First-principles data

Within GGA-PBE, the (11-20) surface of InGaZnO4 (R3m) (6.6 Å film) is found to have an electron affinity of 4.7 eV. MgZnO2(11-20) surface (P3m1, #156) (6.6 Å thick film) was studied in HSE06@PBE, where its electron affinity equals 3.4 eV. Within LDA, SnGe(001) surface (Pmma, #51) (slab thickness 12.3 Å, H-passivated) is found to have an electron affinity of 4.4 eV. Within GGA-PBE, hexagonal diamond silicon(0001) surface (P6_3/mmc, #194) (slab thickness 15.8 Å, H-passivated) is found to have an electron affinity of 3.9 eV. GeSiCSn(11-20) surface (R3m, #160) (7.5 Å thick film) was studied in GGA-PBEsol, where its electron affinity equals 4.4 eV. In2AlPAs2(010) surface (Imm2, #44) (12.5 Å thick film) was studied in SCAN, where its electron affinity equals 3.8 eV. SnGe4STe4(010) surface (Cm, #8) (4.2 Å thick film) was studied in HSE06@PBE, where its electron affinity equals 3.7 eV. The (10-10) surface of wurtzite GaAs (P63mc) (13.9 Å film) was studied in GGA-PBEsol, where its electron affinity equals 4.1 eV. In the lab, GaAs (F-43m) shows an electron affinity of 4.07 eV (p-type). Within PBEsol+D3(BJ), SrCaGe(001) surface (Pnma, #62) (18.4 Å thick film) is found to have an electron affinity of 1.3 eV. Within rSCAN, a neutral O vacancy (3-fold site) in a sheet of MgH4ZnO4 (20-atom cell) (remark: doubtful) is found to have an electron affinity of 0.8 eV. A 2D sheet of I-copper tungsten sulfide (4-layer slab) was studied in r2SCAN+D3(BJ), where its electron affinity equals 4.2 eV. Within rev-vdW-DF2, GeSc2SeTe3(100) surface (Imm2, #44) (8.7 Å thick film) is found to have an electron affinity of 4.4 eV. Within GGA-PBEsol, SnSiGe2(11-20) surface (R3m, #160) (slab thickness 4.1 Å, H-passivated) is found to have an electron affinity of 3.1 eV. Within GGA-PBE, beta-silicon nitride(0001) surface (5.9 Å thick film) is found to have an electron affinity of 3.9 eV. When Si3N4 (amorphous) is measured, the electron affinity is 2.1 eV. Within r²SCAN, InAlPSb(11-20) surface (R3m, #160) (10.5 Å thick film) is found to have an electron affinity of 4.3 eV. Within HSE06@PBE, the (11-20) surface of ferroelectric LiNbO3 (R3c) (5.2 Å film) is found to have an electron affinity of 2.1 eV. When LiNbO3 (R3c) is measured, the electron affinity is 1.5 eV.